DFT results

According to r²SCAN, SnSi₅P₆ (Cm) (remark: doubtful: it includes the strain energy of another functional's geometry) has a formation energy referenced to the R3m phases of SnP and SiP of 24.78 meV atom⁻¹.